Calculations on a neutral missing Ca atom (12-fold site) in Ca4Ir intermetallic (Pm-3m) (supercell size: 40 atoms, chemical potential limit: Ca-rich) with r2SCAN+SOC (remark: doubtful) yield a defect formation enthalpy ΔHf of 0.40 eV.
Calculations on a neutral Al vacancy (8-fold site) in NiRh2Al3 (P-3m1) (36-atom cell, from the pure elements) with r2SCAN yield a defect formation enthalpy ΔHf of 2.32 eV.
Calculations on a neutral missing Mn atom (9-fold site) in Mn2Ca2O2SSe (P1) (32-atom host supercell, chemical potentials taken from the elemental phases) with HSE06 yield a defect formation enthalpy ΔHf of 4.33 eV.
Calculations on a neutral Ti-on-Cr antisite defect in titanium chromium nitride (Ti3CrN4) (R-3m) (32-atom host supercell, chemical potentials taken from the elemental phases) with mBEEF (remark: doubtful: it includes the strain energy of another functional's geometry) yield a defect formation enthalpy ΔHf of -1.93 eV.
Calculations on a neutral missing Se atom (6-fold site) in a sheet of indium selenide (In3Se4) (supercell size: 28 atoms, chemical potential limit: In-rich) with PBEsol yield a defect formation enthalpy ΔHf of 1.11 eV.
Calculations on a neutral Mo vacancy in Ta3NbMo2 (P4/mmm) (24-atom cell, from the pure elements) with PET-OMat-S (machine-learned potential) yield a defect formation enthalpy ΔHf of 3.17 eV.
Calculations on a neutral Ni-on-Ru antisite defect in lanthanum nickel ruthenium germanide (LaNiRuGe2) (I-4m2) (25-atom host supercell, chemical potentials taken from the elemental phases) with vdW-DF2 (remark: doubtful: it includes the strain energy of another functional's geometry) yield a defect formation enthalpy ΔHf of -0.32 eV.
Calculations on a neutral missing Mg atom (site 5 of 5) in magnesium silicide (Mg15Si) (P-6m2) (supercell size: 48 atoms, chemical potential limit: Si-rich) with PBEsol yield a defect formation enthalpy ΔHf of 0.76 eV.
With PBEsol, we obtain for a neutral missing O atom (next to 3 Rh and 1 Zn) in magnesium rhodium zinc oxide (MgRh3Zn2O8) (R-3m) (28-atom host supercell, chemical potentials taken from the elemental phases) a defect formation enthalpy ΔHf of 3.00 eV.
Calculations on a neutral Zn vacancy (site 2 of 3) in CdHg2Zn3Te6 (Cm) (36-atom cell, from the pure elements) with PBEsol yield a defect formation enthalpy ΔHf of 2.00 eV.
Calculations on a neutral Te interstitial in barium copper chromium telluride (BaCuCrTe3) (P21/m) (24-atom host supercell, chemical potentials taken from the elemental phases) with LDA (remark: doubtful: it includes the strain energy of another functional's geometry) yield a defect formation enthalpy ΔHf of 0.36 eV.
Calculations on a neutral Cu-on-W antisite defect in WPtCu intermetallic (P4/nmm) (54-atom host supercell, chemical potentials taken from the elemental phases) with HSE06 (remark: doubtful: it includes the strain energy of another functional's geometry) yield a defect formation enthalpy ΔHf of 1.35 eV.
With PET-OMAD-S (machine-learned potential), we obtain for a neutral Pt-on-Hf antisite defect in HfPtPd2 intermetallic (Cmcm) (32-atom host supercell, chemical potentials taken from the elemental phases) a defect formation enthalpy ΔHf of 3.71 eV.
With r2SCAN, we obtain for a neutral missing Si atom (site 9 of 14) in SnGeSi14 (R3m) (48-atom host supercell, chemical potentials taken from the elemental phases) (remark: doubtful) a defect formation enthalpy ΔHf of 3.84 eV.
Calculations on a neutral As vacancy (next to 2 Al and 2 In) in In3AlAs2Sb2 (P1) (32-atom cell, from the pure elements) with r2SCAN yield a defect formation enthalpy ΔHf of 3.14 eV.
Calculations on a neutral C-on-Si antisite defect (site 1 of 3) in TiSi5C6 (R3) (48-atom host supercell, chemical potentials taken from the elemental phases) with SG4 (remark: doubtful: it includes the strain energy of another functional's geometry) yield a defect formation enthalpy ΔHf of 4.12 eV.
Calculations on neutral F at an interstitial site in Ga5As3Sb2 (Cm) (30-atom host supercell, chemical potentials taken from the elemental phases) with r2SCAN (remark: doubtful) yield a defect formation enthalpy ΔHf of -2.07 eV.
Calculations on a neutral missing Te atom (site 1 of 4) in a sheet of rhenium telluride (ReTe2) (supercell size: 36 atoms, chemical potential limit: Te-rich) with PBEsol yield a defect formation enthalpy ΔHf of 2.96 eV.
Calculations on a neutral missing Y atom in yttrium scandium gallium nitride (YScGa2N4) (P2/m) (32-atom host supercell, chemical potentials taken from the elemental phases) with HSE06 (remark: doubtful: it includes the strain energy of another functional's geometry) yield a defect formation enthalpy ΔHf of 8.97 eV.
With rev-vdW-DF2, we obtain for a neutral Sr-on-Y antisite (site 3 of 3) in SrY3In4 (P4/mmm) (32-atom cell, from the pure elements) (remark: doubtful: it includes the strain energy of another functional's geometry) a defect formation enthalpy ΔHf of 0.43 eV.
With PET-OMat-S (machine-learned potential), we obtain for a neutral missing Nb atom in NbCo4Al5 intermetallic (P4/mmm) (40-atom host supercell, chemical potentials taken from the elemental phases) a defect formation enthalpy ΔHf of 1.97 eV.
Calculations on a neutral Zn-on-Te antisite defect (site 3 of 3) in cadmium zinc telluride (Cd3Zn2Te5) (I-4m2) (30-atom host supercell, chemical potentials taken from the elemental phases) with r2SCAN+D3(BJ) (remark: doubtful: it includes the strain energy of another functional's geometry) yield a defect formation enthalpy ΔHf of 3.51 eV.
Calculations on a neutral Si vacancy in ZrFe10Si2 (C2/m) (26-atom cell, from the pure elements) with r2SCAN+rVV10 (remark: doubtful: it includes the strain energy of another functional's geometry) yield a defect formation enthalpy ΔHf of 3.67 eV.
Calculations on a neutral vanadium interstitial in beryllium vanadium oxide (BeV2O6) (C2) (36-atom host supercell, chemical potentials taken from the elemental phases) with HSE06 yield a defect formation enthalpy ΔHf of -4.73 eV.
With BEEF-vdW, we obtain for a neutral missing Cu atom (site 2 of 2) in LaPd6Cu6 intermetallic (C2/m) (26-atom host supercell, chemical potentials taken from the elemental phases) (remark: doubtful: it includes the strain energy of another functional's geometry) a defect formation enthalpy ΔHf of 0.85 eV.
Calculations on a neutral Al-on-As antisite defect (site 5 of 5) in Al5GaPAs5 (Pmm2) (24-atom host supercell, chemical potentials taken from the elemental phases) with PBEsol yield a defect formation enthalpy ΔHf of 3.57 eV.
Calculations on a neutral Cu-on-Pt antisite defect in PtAu2Cu3 intermetallic (C2/m) (36-atom host supercell, chemical potentials taken from the elemental phases) with PBEsol yield a defect formation enthalpy ΔHf of 0.35 eV.
With r2SCAN+D3(BJ), we obtain for a neutral missing Cl atom (5-fold site) in francium copper chloride (FrCuCl3) (C2/c) (30-atom host supercell, chemical potentials taken from the elemental phases) a defect formation enthalpy ΔHf of 1.43 eV.
Calculations on a neutral Fe-on-Mn antisite (site 2 of 2) in Mn3FeNi12 (Cmmm) (32-atom cell, from the pure elements) with r2SCAN yield a defect formation enthalpy ΔHf of 0.23 eV.
Calculations on a neutral Sr-on-Ca antisite defect in strontium calcium tungsten nitride (Sr2CaWN4) (Pmn21) (32-atom host supercell, chemical potentials taken from the elemental phases) with r2SCAN yield a defect formation enthalpy ΔHf of 0.28 eV.
With BEEF-vdW, we obtain for a neutral missing W atom (next to 4 Ta and 4 W) in TaW2Mo intermetallic (Pmmm) (32-atom host supercell, chemical potentials taken from the elemental phases) (remark: doubtful: it includes the strain energy of another functional's geometry) a defect formation enthalpy ΔHf of 3.79 eV.
With MS1, we obtain for a neutral missing O atom (site 2 of 8) in TiZrGe2O8 (Cm) (36-atom host supercell, chemical potentials taken from the elemental phases) (remark: doubtful: it includes the strain energy of another functional's geometry) a defect formation enthalpy ΔHf of 3.06 eV.